Computed values

LaRu2AlInB (P4mm, #99) / PET-MAD-S 1.6 (machine-learned potential) / energy of mixing from LaRu2Al2B and LaRu2In2B in the P4/mmm structure -26.85 meV/atom